We ran r²SCAN+rVV10 on the ligand transfer F* + Zn(CH3)2 → CH3* + ZnF(CH3), which hands CH3 to a top Hf atom (originally bonded to 5 F and 3 O) on m-HfO2(-111) fluorinated to 18.3 F per nm² (1.31 nm² supercell) (remark: the starting site has a lower form; the surface is metastable, as it has a lower form) and found that its new carbon–hafnium bond length in the product is 2.19 Å.